DFT results

Ga2Al2GeO8 [C2/m, #12], -1.2% uniaxial strain along [001]
functional: MACE-MPA-0+D3(BJ) (machine-learned potential)
energy relative to the unstrained cell: 1.080 meV/atom
uniaxial stress, positive in tension: -2.691 GPa

ZrO2 [P42/nmc], +1.6% uniaxial strain along [100], other dimensions held
functional: GGA-PBEsol
energy relative to the unstrained cell: 2.899 meV/atom
uniaxial stress, positive in tension: 5.677 GPa

BST50 [Cm, #8], +4.5% biaxial strain in the (001) plane
functional: GGA-PBEsol
energy relative to the unstrained cell: 23.73 meV/atom
mean in-plane stress, positive in tension: 6.181 GPa

LaYSc2O6 [Cm, #8], +2% biaxial strain in the (001) plane
functional: DFT-LDA
energy relative to the unstrained cell: 3.019 meV/atom
mean in-plane stress, positive in tension: 1.990 GPa

lithium osmate [R-3c, #167], +1.5% biaxial strain in the (10-10) plane
functional: PET-MAD-S 1.6 (machine-learned potential)
energy relative to the unstrained cell: 3.533 meV/atom
mean in-plane stress, positive in tension: 3.869 GPa

InScN2 [P-4m2, #115], -0.5% biaxial strain in the (001) plane
functional: SevenNet-l3i5+D3(BJ) (machine-learned potential)
energy relative to the unstrained cell: 0.294 meV/atom
mean in-plane stress, positive in tension: -0.631 GPa

CaCu2O4 [I41/a, #88], -1.5% biaxial strain in the (001) plane
functional: r²SCAN
energy relative to the unstrained cell: 3.756 meV/atom
mean in-plane stress, positive in tension: -3.366 GPa

NiPt [R-3m, #166], +1% biaxial strain in the (0001) plane
functional: GGA-PBE
remark: doubtful
energy relative to the unstrained cell: 3.331 meV/atom